First-principles data

LaRhSi3 [I4mm]; DFT (r2SCAN); mean atomic volume: 18.0 Å³ per atom